{"compound": "Li2Sn(OH)6·2H2O", "space_group": "P21/c", "method": "r2SCAN shifted to the HSE06 gap", "E_onset (direct absorption, α = 1/μm) [eV]": 6.37, "calculated onset energy in excess of the band gap E_g [eV]": 0.27, "E_onset (direct absorption, α = 10/μm) [eV]": 7.00, "direct contribution to the absorption coefficient at 589 nm [per μm]": 0.00, "maximum theoretical PV efficiency for a 0.5-micrometer-thick absorber (direct absorption only) [%]": 0.0}